PBE gives LaAg3B2 [P6/mmm] (on the lattice of LaRh3B2) a calculated bandgap of 0.00 eV.

HSE06 predicts that antifluorite disodium selenide [Fm-3m, #225] has a calculated bandgap of 3.02 eV.

HSE06@PBE gives cubic perovskite potassium calcium trifluoride a calculated bandgap of 8.51 eV. Experimentally, KCaF3 (Pnma) has a band gap of 10.86 eV.

HSE06@PBE predicts that tetragonal GeSiO4 [I-4, #82] has a calculated bandgap of 6.79 eV.